DFT results

crystal  space group  method  atomic volume [Å^3/atom]
Cu6SnGe  P-6m2  DFT-LDA  13